DFT results

1. TiC2O6 (C222): PBE ε∞ (isotropic average) 3.931
2. Cs2SnBr5Cl (I4mm): PBEsol ε∞ (isotropic average) 3.513, directionally averaged long-wavelength refractive index 1.874
3. AlGaS₃ (R3c): PBEsol ε∞ (isotropic average) 8.928, directionally averaged long-wavelength refractive index 2.988
4. NaNbO3 (R3c): PBE+D3(BJ) ε∞ (isotropic average) 5.341, directionally averaged long-wavelength refractive index 2.311, birefringence Δn (ne − no) -0.066